First-principles data

- alpha-Al2O3 (R-3c), As on Al's site, charge +1, spin 1/2, about C3 symmetry, nucleus: Al with 6 O at 1.85 to 1.97 Å, 3.54 Å from the atom with the most spin, mean of 3 alike: DFT-HSE06 (remark: this charge is never the stable one; the sign means little, as η is near 1) ²⁷Al CQ 2.01 MHz, asymmetry parameter of the electric-field-gradient (EFG) tensor 0.94
- AlN, B_Al–Va_Al, charge 0, spin 3/2, about C1 symmetry, nucleus: Al with 4 N at 1.86 to 1.93 Å, 3.57 Å from the atom with the most spin: DFT-HSE06 ²⁷Al CQ 4.21 MHz, asymmetry parameter of the electric-field-gradient (EFG) tensor 0.88, atomic spin population (Voronoi partitioning) -0.001 electrons, net s-electron spin within the atom's projector augmented-wave sphere -0.003 electrons, p-projected spin magnetization within the atom's PAW sphere -0.004 electrons, d contribution to the site's PAW-sphere spin magnetisation 0.004 electrons
- low quartz (SiO2), Al_Si–Cu_i, charge -1, spin 1/2, about C2 symmetry, nucleus: Al with 4 O at 1.69 to 1.75 Å, part of the defect, 2.7 Å from the atom with the most spin: PBEsol on HSE06 geometries (remark: this charge is never the stable one) ²⁷Al CQ -7.68 MHz, atomic spin population (Voronoi partitioning) 0.002 electrons